Calculated properties

We ran r2SCAN + Landauer transport on Ni at a (11-24)[1-100] STGB in hcp Ru (substituting for Ru, 3.1 solute atoms per nm²) (remark: this method missed its lab check on pure metals' clean boundaries; may not be converged) and found that its change in specific resistance relative to the clean grain boundary is 0.015 fΩ m², its AR is 0.757 fΩ m², its average probability of electron reflection is 57.2 % and its G/A (Landauer) is 0.7546 ×10¹⁵ S/m².
When the reaction Zn-O + H2 → Zn-H + H-O of one molecule with one Zn-O bond in amorphous phase of ZnSnO3 (at one 2 Å bond picked for a low transition state, with the attacked Zn bonded to 4 O, and the leaving O to 1 Zn and 2 Sn at angles of 102° and 117° to the bond) is calculated with PBE0-D3(BJ) on r2SCAN+rVV10 geometries (remark: not checked against measurements; a learned potential made the glass; other bonds change too; the search is unsure in glasses with a metal), the E(pre-reaction complex) − E(empty glass) − E(free molecule) is 0.48 eV.
We ran r2SCAN-D4//ωB97X-D3(BJ) on the gas-phase dissociation V(NtBu)Cl3 → V(NtBu)Cl2 + Cl (remark: not checked against measurements; the double hybrid and the other functionals disagree) and found that its D_0 is 3.82 eV.
We ran HSE06 (partly with r2SCAN force constants) + T-matrix and Boltzmann transport on the point defect Cr_{B} in cubic boron phosphide (charge -1, no free-carrier scattering) (remark: the same calculation in r2SCAN missed its lab check on dopants that give free carriers; from a small supercell, whose images affect the defect strongly) and found that its lattice thermal conductivity (LTC) with 1 × 10^17 defects/cm^3 at room temperature is 531 W/m-K, its lattice component of the thermal conductivity at room temperature with 1 × 10¹⁸ defects per cm³ is 496 W/m-K, its kL (300 K, defect conc. 1e19 cm⁻³) is 363 W/m-K, its phononic thermal conductivity at room temperature with 1 × 10²⁰ defects per cubic centimeter is 178 W/m-K and its κph (T = 300 K, n_def = 1 × 10²¹ cm⁻³) is 63.6 W/m-K.
When Si–Ge bond cleavage in Si(GeH3)2(OH)-GeH3 (a cluster model of SiGe) by HF together with H3O⁺ in aqueous solution (3 further explicit waters, etchant at 1 mol/L, its parts already together, associative path) is calculated with ωB97M-V/SMD//B3LYP-D4 (remark: this method missed its lab check; in ωB97M-V/SMD it lies below a neighboring minimum, so is no barrier from that side), the Gibbs free energy of TS3 (2 H transfers) relative to the separated reactants at 25 °C is 81.6 kJ/mol.
We ran r2SCAN+rVV10//rev-vdW-DF2 on the reaction 3 Al(CH3CH(CH2)CH3)3(g) + 1/2 [Cu(Me-amd)]2(g) → CuAl2(s) + Al(CH3CH(CH2)CH3)2(Me-amd)(g) + 7 CH3C(CH2)CH3(g) + 7/2 H2(g) (Me-amd: N,N'-dimethylacetamidinate) (remark: this method missed its lab check, putting depositions too far uphill) and found that its ΔEel for the reaction is 2.76 eV, its Gibbs reaction energy at 200 °C, all gases at 1 bar each is -3.85 eV, its Gibbs reaction energy at 300 °C, all gases at 1 bar each is -5.03 eV and its Gibbs reaction energy at 400 °C, all gases at 1 bar each is -6.20 eV.
We ran harmonic transition-state theory on RPBE//rev-vdW-DF2 on the H2* → 2H* step on Rh(111) precovered with methylcyclopentadienyl (MeCp) at 2.5 per nm² (1.57 nm² cell) (remark: an adsorbed state may be short-lived; only a state on top of the layer, and a chemisorbed one may have been missed; it may split as it lands; no saddle, as the path falls straight to the products) and found that its log10 k_fwd (s⁻¹) at 200 °C is 7.2, its log10 k_fwd (s⁻¹) at 300 °C is 7.7 and its log10 k_fwd (s⁻¹) at 400 °C is 8.1.
When Ca on In's site in bixbyite In2O3 in Ia-3 (C2-symmetric In site, charge +1, no free-carrier scattering, 1e20 defects/cm³, 300 K, relaxation-time approximation) is calculated with PBEsol (partly with r2SCAN force constants) + T-matrix and Boltzmann transport (remark: the same calculation in r2SCAN missed its lab check on dopants that give free carriers; the defect's scattering is probably a little low), the phonon frequency at 50% cumulative lattice thermal conductivity is 1.3 THz and the MFP at the 50% point of the phonon thermal conductivity accumulation function is 130 nm.
We ran HSE06 on Ca on Al's site next to Si on Al's site in alpha-Al2O3 in R-3c (charge -1, spin 1/2, about C1 symmetry, nucleus: Al with 6 O at 1.83 to 2.02 Å, 3.43 Å from the atom with the most spin) (remark: this charge is never the stable one; the isotropic part lacks core polarization) and found that its a_iso(²⁷Al) is 28.6 MHz and its ²⁷Al anisotropic hyperfine constant b (A∥ = a + 2b) is 1.53 MHz.
We ran PBEsol ΔSCF on r2SCAN+rVV10 geometries on a surface Co atom (bonded to 9 Co, and to C of the adsorbate; 0.1 Å above the adsorbate-free surface's top heavy atom; one of 3 alike) beside reacted ZnMe2 (split into CH3Zn (on Co) and CH3 (on Co)) on uncovered (0001) face of cobalt (coverage 1.19 per nm²) (remark: its lab check passed, but had no case like this; its calibration, in a metal, may not carry over; other products may be lower; about the mean of a spin-split line) and found that its binding energy of the Co 2p3/2 photoemission line (zero at the Fermi level, calibrated using one measured line) is 778.21 eV.
When the gas-phase Co(CH2CHCH2)(CO)3···AlI3 adduct formed prior to ligand exchange to CoI(CO)3 and Al(CH2CHCH2)I2 (singlet) is calculated with ωB97X-D3(BJ), the entropy change from the isolated reactants at 298 K and 1 bar is -198.6 J/(mol K), the length of the additional Co-Al bond between the two reactants is 2.58 Å, the Mayer bond order (MBO) of the additional Co–Al bond linking the reactants is 0.41 and the total Hirshfeld charge of the reactant 1 fragment is 0.35 e.
We ran PBE0-D3(BJ) on r2SCAN+rVV10 geometries on the reaction Nb-O + HBr → Nb-Br + H-O of one molecule with one Nb-O bond in amorphous phase of Nb2O5 (at one 1.94 Å bond picked as typical, with the attacked Nb bonded to 7 O, and the leaving O to 2 Nb at an angle of 166° to the bond) (remark: barely checked against measurements; a learned potential made the glass; probably about 0.2 eV too low, to judge by coupled cluster on molecules; the search is unsure in glasses with a metal; the attacked bond doesn't fully break) and found that its barrier height ΔE‡ relative to the infinitely separated molecule and glass is 1.01 eV and its barrier to reaction from the molecule's energetically most favourable state beside the bond is 0.19 eV.
When an O atom (bonded to 1 In, 1 Ga and 1 Zn; 3.00 Å from the defect) at an O vacancy holding two H (charge +2; as one H on metal and a hydroxyl; the missing O was bonded to 1 In, 1 Ga and 1 Zn; nearest metals Ga at 1.7 Å, In at 2.3 Å, Zn at 2.4 Å, In at 3.3 Å and Zn at 3.4 Å) in amorphous indium gallium zinc oxide with an atomic ratio of In:Ga:Zn = 2:1:2 is calculated with LAK on r2SCAN geometries (remark: such values missed their lab check; a learned potential made the glass), the nuclear quadrupole coupling constant C_Q of ¹⁷O is 3.63 MHz.
We ran optB86b-vdW on a 4-layer stack of MoSi2N4 in AbBcBbA CaAbAaC AbBcBbA BcCaCcB stacking (sites lettered from the bottom, anions in capitals) (remark: not checked against measurements) and found that its lattice constant a (taken from the isolated layer and kept fixed) is 2.903 Å, its Δφ (electrostatic potential in vacuum, above minus below) is 138.3 mV and its OOP 2D polarization (positive when pointing up) is 1.225 pC/m.
When the point defect Y_{Si} in 4H-silicon carbide (4H polytype, quasi-cubic (k) Si site, charge -1) is calculated with r2SCAN + T-matrix (remark: not checked against measurements; the defect's scattering is probably a little low; a charged defect's resonance can depend on the cell's size), the ν_res, lowest resonant scattering frequency of phonons, sharp or broad, from phase shifts is 4.0 THz.
When a Cl atom (in ClMoO2; bonded to Mo; accepting 2 H bonds from N) of the adsorbed product of the step N-H* + MoO2Cl2 → N-MoO2Cl* + HCl on θ-TaN(0001), with a full layer of NH in the places of the next N (coverage 1.12 per nm²) is calculated with RPBE ΔSCF on r2SCAN+rVV10 geometries (remark: not checked against measurements; an idealized termination; the program warned about the relaxation's electronic state; the slab is probably too thin, so it may be 0.4 eV off; the product may have lower forms), the Cl 2p3/2 BE shift (after adding the work function of the surface without adsorbates, reference: Cl attached to Mo in MoO2Cl2 vapor) is -4.57 eV.